DFT results

Q: What does r2SCAN give for the BaNiO2(010) surface (No. 63) (slab: large)?
A: The adsorption energy of O by r2SCAN is 1.46 eV.

Q: What does r2SCAN give for In4SbTe3 (No. 139)?
A: The density is 6.76 g/cm³, the energy above competing phases is 87 meV/atom, the cohesive energy is 2.70 eV/atom and the states at Fermi level is 0.34 per eV per atom.